Computed values

[HSE06] YNbO2(TeO3)2 (Cmce): calculated minimum direct energy gap = 4.09 eV, calculated band-gap energy (incl. SOC) = 3.99 eV
[r²SCAN] Cu2Au5Al (Pbam): calculated electronic band gap = 0.00 eV